DFT results

| Formula | Symmetry | Method | Elastic stiffness constant C11 [GPa] | Elastic stiffness constant C12 [GPa] | Elastic stiffness constant C13 [GPa] | Elastic stiffness constant C22 [GPa] | Elastic stiffness constant C23 [GPa] | Elastic stiffness constant C33 [GPa] |
|---|---|---|---|---|---|---|---|---|
| CmSCl | P21/c | r²SCAN+rVV10 | 67.5 | 40.1 | 23.9 | 112 | 39.4 | 79.5 |